Calculated properties

Formula  Space group  Functional  net spin moment [μ_B/atom]
AgNi3As3  R-3m  r2SCAN+rVV10  0.00